First-principles data

TaNbN2 (Cmc21) / PET-OMAD-S (machine-learned potential) / bulk modulus: 306 GPa
AlGa3Te4 (Pm-3m) / GGA-PBEsol / bulk modulus: 59 GPa
Hf3Pb (Cmcm) / SevenNet-0 (machine-learned potential) (remark: doubtful) / bulk modulus: 107 GPa
Ti2PbSrO6 (Pmm2) / GGA-PBEsol (remark: doubtful: two programs disagree under PBEsol) / bulk modulus: 123 GPa
ordered Mo0.5W0.5S3 (P4cc) / rVV10 / bulk modulus: 36 GPa
Ni3CoMn (Cm) / MACE-MPA-0 (machine-learned potential) / bulk modulus: 168 GPa
InYSb2S8 (C2/m) / rVV10 / bulk modulus: 35 GPa
V2CSb (P63/mmc) / PET-OMat-S (machine-learned potential) / bulk modulus: 147 GPa